DFT results

Within r2SCAN, a (110)-oriented surface of L12 TiRh3 is found to have a surface energy σ of 2.5 J/m2.